At the PBEsol level, Ag2ZnSnS4 [I-4] shows a volume of 22.3 Å³ per atom.
At the r2SCAN level, Sn3GeS8 [P1] shows a hole mass (harmonic mean over directions) of 0.867 m_e, a highest zone-centre vibration of the computed cell of 402.3 cm⁻¹ and an energy of mixing from SnS2 and GeS2 in the Pna21 structure of -1.009 meV/atom.
According to PBEsol, ordered CsKS0.5Se0.5 [#160] has a highest zone-centre vibration of the computed cell of 168.3 cm⁻¹ and an energy of mixing from Cs4SSe and K4SSe in the R-3m structure of 35.59 meV/atom.
According to HSEsol, Sc2ZnC [#194] has a calculated band gap of 0.00 eV.